Simulation summary

PBE run on AlIn3Sb2As2 [Pm] (remark: doubtful: it includes the strain energy of another functional's geometry) finished: ΔHf = -0.20 eV/atom
LDA run on GaCu2InO4 [C2/m] finished: ΔHf = -1.39 eV/atom
PBEsol run on Zn2Cd3S4Te [I-4m2] finished: ΔHf = -0.60 eV/atom
revPBE run on Ti3Nb3Al2C4 [P3m1] (remark: doubtful: it includes the strain energy of another functional's geometry) finished: ΔHf = -0.73 eV/atom
PBE+D4 run on HgMg2Te3 [P3m1] (remark: doubtful: it includes the strain energy of another functional's geometry) finished: ΔHf = -0.58 eV/atom
PBEsol run on ordered Cd0.5Mg0.5F2 [Cmmm] finished: ΔHf = -2.80 eV/atom
SCAN run on BaSrHfGeO6 [F-43m] finished: ΔHf = -3.14 eV/atom
PBE+D3(BJ) run on PbGe3 [P3m1] finished: ΔHf = 0.22 eV/atom
PET-OMat-S (machine-learned potential) run on RuCoNiSi6 [P3m1] finished: ΔHf = -0.37 eV/atom
vdW-DF-cx run on ordered Si0.5Sn0.5 [I-4m2] (remark: doubtful: it includes the strain energy of another functional's geometry) finished: ΔHf = 0.29 eV/atom
MS2 run on Al5InN6 [P4/mmm] (remark: doubtful: it includes the strain energy of another functional's geometry) finished: ΔHf = -0.94 eV/atom
MACE-MPA-0 (machine-learned potential) run on Nb3ReS8 [R3m] (remark: doubtful: it includes the strain energy of another functional's geometry) finished: ΔHf = -0.89 eV/atom
WC run on K2PbF4 [I4/mmm] (remark: doubtful: it includes the strain energy of another functional's geometry) finished: ΔHf = -2.46 eV/atom
LAK run on HfSeTe [P3m1] (remark: doubtful: it includes the strain energy of another functional's geometry) finished: ΔHf = -1.11 eV/atom
PBE run on Ca2Mn6As5 [I4/mmm] finished: ΔHf = -0.41 eV/atom
PBE+U run on MnZnTiO4 [P4122] finished: ΔHf = -2.59 eV/atom